First-principles data

| Formula | Space group | System | Theory | Remark | Volume that one added C atom takes up [Å³] | Change of the cell's net moment with one C atom added [μB] |
|---|---|---|---|---|---|---|
| cubic Tm6Ni16Zn7 | No. 225 | C interstitial defect (C_i) | DFT (r2SCAN) | 4f moments left out | -1.4 | 0.00 |